Calculated properties

crystal & symmetry & functional & ΔH_f [eV per atom] & measured \\
\hline
PtCs & P6₃/mmc & r2SCAN meta-GGA & -0.10 & - \\
TlCe₃O & Pm3̄m & r2SCAN+rVV10 & -1.46 & - \\
Au₅Ba & P6/mmm & r2SCAN meta-GGA & -0.49 & - \\
Mg4GeS6 & Cc & HSE06 hybrid DFT & -1.23 & - \\
V₂ScK₂CsO₈ & P3̄m1 & r2SCAN meta-GGA & -2.80 & - \\
In₂ZnS₄ & P6₃mc & r2SCAN+rVV10 & -0.76 & - \\
B4 MgSe & - & HSE06 hybrid DFT & -1.42 & MgSe (phase not stated): formation enthalpy -65.2 kcal/mol (298 K) \\
Pu₃O₄Te & P4/mmm & r2SCAN meta-GGA & -3.19 & - \\